compound; system; theory; remark; result
clean Mo(110) surface; "C atom (in C6H16NSi; bonded to H, N and 2 C; one of 2 alike) of reacted SiH3(NiPr2) (split into C6H16NSi (on Mo) and H (on Mo)), adsorbate coverage of 0.89 per nm²"; RPBE ΔSCF on r²SCAN+rVV10 geometries; "not checked against measurements; other products may be lower; the hole is probably overscreened in this small cell; a charge-transfer final state, so the main line may lie higher"; core-level C 1s binding-energy shift (relative to C bonded to H, N and 2 C in gaseous SiH3(NiPr2), after adding the adsorbate-free surface's work function) -0.76 eV
gas-phase reaction TeH(OH) → Te + H2O; -; r²SCAN-D4//PBE0-D3(BJ); "not checked against measurements; spin-orbit coupling is treated only roughly"; reaction enthalpy at 298 K 38.3 kJ mol⁻¹